Simulation summary

La<sub>2</sub>CuN<sub>2</sub>F<sub>2</sub> [I4/mmm, #139], at 300 kelvin
functional: r2SCAN
frequency below which heat is carried in 100 nm grains (50%): 95 cm-1
frequency below which heat is carried in 100 nm grains (90%): 257 cm-1

BaTm<sub>2</sub>O<sub>4</sub> [Pnma, #62]
functional: r2SCAN
static dielectric constant: 17.0

La<sub>2</sub>AgGaSe<sub>5</sub> [Cmc2<sub>1</sub>, #36]
functional: r2SCAN+rVV10
rms displacement along one axis at 0 K (Ag): 0.054 Å
rms displacement along one axis at 0 K (La): 0.038 Å
rms displacement along one axis at 0 K (Ga): 0.044 Å
rms displacement along one axis at 0 K (Se): 0.044 Å

Rb2MnSe2 [Ibam]
functional: r2SCAN+rVV10
magnetic moment: 0.00 μB per atom